With B3LYP, we obtain for MgZn2S3 (Cmc21) a static permittivity of 8.0.